Simulation summary

## CaAg (Cmcm), monocrystalline, zero surface specularity, mean over crystallographic orientations
r2SCAN with spin–orbit coupling + a Boltzmann size-effect model results
remark: not checked against measurements; its bulk resistivity comes from a calculation that missed its lab check
square-wire resistivity at 295 K (5 nm wide): 43.1 μΩ cm
square-wire resistivity at 295 K (10 nm wide): 27.7 μΩ cm
square-wire resistivity at 295 K (20 nm wide): 19.8 μΩ cm
square-wire resistivity at 295 K (50 nm wide): 15.0 μΩ cm